Simulation summary

hybrid DFT (HSE06) gives Sn₂PbSi in I4̄2d (+2% uniaxial strain along [110], other dimensions held) a computed band gap of 0.00 eV.
TM gives HfSnO4 in Cmmm (at 7.5 GPa) a computed band gap of 2.74 eV.